| Crystal | Space group | Case | Functional | Remark | Result |
|---|---|---|---|---|---|
| dizirconium carbide(11$\bar{2}$0) surface | R$\bar{3}$m | 6.6-Å-thick slab | DFT-r2SCAN | - | mean nearest-neighbor separation 2.192 angstrom; film thickness (nucleus to nucleus) 4.975 angstrom; shortest interatomic distance 2.135 angstrom |
| CoNi$_{2}$Cu$_{5}$ | Pm | O$_\text{i}$[0] center, supercell of 32 atoms | DFT-HSE06 | - | electronic DOS in a window of about ±0.4 eV centered on the Fermi energy 0.231 states/eV per atom; electron spin polarization in an energy window around E$_{F}$ -11.59 %; total magnetic moment per cell 14.74 μB; largest on-site spin moment 2.165 μB |
| Cu$_{3}$AuAg$_{2}$In$_{4}$Sn$_{2}$ | Fmm2 | - | PET-OMAD-S (machine-learned potential) | - | mean atomic volume 20 Å3/atom |
| Pt$_{3}$NiAl$_{2}$ | C2/m | Ir$_\text{Pt}$ center (next to 6 Al, 2 Ni and 4 Pt), on 1 of 18 sublattice sites | DFT-PBEsol | - | electronic DOS in a window of about ±0.4 eV centered on the Fermi energy 0.439 states/eV per atom |
| YbSn$_{3}$ | - | (111)-oriented film, around 11 angstroms thick, outermost tin swapped out for indium | DFT-r2SCAN | - | electronic DOS in a window of about ±0.2 eV centered on the Fermi energy 0.549 states/eV per atom |
| ordered Sc$_{0.875}$Ga$_{0.125}$N | C2/m | V$_\text{Sc}$[0] center (site 2 of 4), supercell of 32 atoms | DFT-HSE06 | doubtful: the moment doesn't fit the electron count, so bands are partly filled on this k-mesh | computed width of the largest electronic gap close to E$_{F}$ 1.212 eV; computed energy of the lowest unoccupied state relative to the highest occupied state 0.000 eV; total magnetic moment per cell 2 μB; largest on-site spin moment 0.456 μB |
| Sr$_{2}$RuCuO$_{6}$ | I4/m | - | DFT-PBEsol | - | E$_{form}$ -1.7 eV/atom |
| zirconium ditelluride(0 1 0) surface | C2/m | 7.7-Å-thick slab | DFT-r2SCAN | - | electron work function 5.0 eV |
| Co$_{3}$Pd$_{4}$Ni | P$\bar{6}$m2 | - | DFT-PBEsol | - | electronic DOS in a window of about ±0.4 eV centered on the Fermi energy 1.147 states/eV per atom; electron spin polarization in an energy window around E$_{F}$ -65.38 %; G$_{VRH}$ 76.25 GPa; Hill-averaged Young's modulus 204.2 GPa; c$_{11}$ 329.3 GPa; c$_{12}$ 164.1 GPa |
| manganese metagermanate | Cmcm | Ge$_\text{Mn}$[0] center, supercell of 30 atoms | DFT-r2SCAN | not the ground state | average outward movement of the atoms coordinating the defect site 0.042 angstrom; maximum displacement of a host atom from its unrelaxed position 0.082 angstrom |
| ordered LaSe0.5S0.5Te2 | - | neutral Se vacancy (V_Se) in a sheet, cell size N_atoms = 32 | DFT-r2SCAN | doubtful | electron work function 4.6 eV |
| La$_{4}$IrRh$_{3}$Au$_{2}$ | Cm | - | BLYP | - | computed energy band gap 0.0 eV |
| Sn$_{5}$Ge$_{9}$ | Imm2 | Sb$_\text{Sn}$ center (site 3 of 5), on 1 of 10 sublattice sites | DFT-r2SCAN | - | electronic DOS in a window of about ±0.4 eV centered on the Fermi energy 0.173 states/eV per atom |
| AgCrTe$_{2}$ | R$\bar{3}$m | - | r²SCAN-L | - | electronic DOS in a window of about ±0.2 eV centered on the Fermi energy 0.071 states/eV per atom; electron spin polarization in an energy window around E$_{F}$ 88.33 %; largest on-site spin moment 3.104 μB |
| Pd$_{6}$MnNiS$_{8}$ | P2/m | - | DFT-PBEsol | - | E$_{form}$ -0.4 eV/atom |
| Mg$_{3}$Pt$_{7}$(1 0 0) surface | C2/m | 13.9-Å-thick slab | DFT-HSE06 | doubtful: it includes the strain energy of another functional's geometry | surface energy γ 1.5 J/m^2 |